| Formula | Space group | Case | Method | Remark | net spin moment [μB per atom] |
|---|---|---|---|---|---|
| TiRuFeGe (110) surface | F-43m, No. 216 | slab thickness = 4.2 Å | PBEsol+SOC | - | 0.3 |
| ordered CrTa$_{0.5}$Nb$_{0.5}$F$_6$ | I4/mmm, No. 139 | - | PBEsol | - | 0.3 |
| TiMnFeAl | F-43m, No. 216 | - | AM05 | - | 0.5 |
| Rh$_6$CoPt$_2$ (100) surface | C2/m, No. 12 | slab thickness = 5.4 Å | r2SCAN | - | 1.0 |
| NpIrSn (10-10) surface | P-62m, No. 189 | slab thickness = 12.6 Å | optPBE-vdW | - | 1.1 |
| MoCo8 | I4/mmm | (001) surface, 7.0 Å film | rev-vdW-DF2 | doubtful | 1.1 |
| Ti$_6$CoCu$_5$ (001) surface | C2/m, No. 12 | slab thickness = 12.6 Å | r2SCAN | - | 0.5 |
| Fe$_2$Co$_2$Al$_7$ (010) surface | C2/m, No. 12 | slab thickness = 7.4 Å | HSE06 | - | 0.6 |
| MoPt6Ni5 | Immm | - | PBEsol | - | 0.2 |
| FeGaGe | Fddd, No. 70 | - | LDA | - | 0.4 |
| MnPd$_2$Ga | - | film, in (100) orientation,, ~8 Å slab cut parallel to {110} of the tetragonal parent structure, with Al occupying the outermost Ga sites | PBEsol | - | 1.1 |
| Ni2NdGeSb | P4/nmm | - | PBEsol | - | 0.7 |
| Fe$_2$Co$_3$Ge | P-3m1, No. 164 | - | r2SCAN | - | 1.8 |
| Fe$_5$Co$_6$Si | Immm, No. 71 | - | HSE12s | - | 2.2 |
| MnAl$_3$ | Fmmm, No. 69 | - | HISS | - | 0.9 |
| CuPbF$_6$ | R-3, No. 148 | - | PBEsol | - | 0.1 |